We ran PET-MAD-S 1.6 (machine-learned potential) on Cs2MoO2S2 (space group #15) and found that its atomic volume is 29 Å³/atom.
We ran LDA on the neutral Cd(Sn) defect (site 2 of 2) in MgCd3Sn2O6 (space group #6) (calculated in a cell of 24 atoms) and found that its theoretical largest eigenvalue gap in the neighborhood of the Fermi level is 0.526 eV and its theoretical energy separation between the highest filled and lowest empty states is 0.526 eV.